formula & symmetry & case & method & remark & ΔE$_{f}$ [eV per atom] \\
\hline
Cd2ZnHgS2Se2 & P3m1 & 3 + 3 superlattice & PET-OMAD-S (machine-learned potential) & - & -0.52 \\
Sn2SSe & P3m1 & - & vdW-DF-cx & doubtful: it includes the strain energy of another functional's geometry & -0.51 \\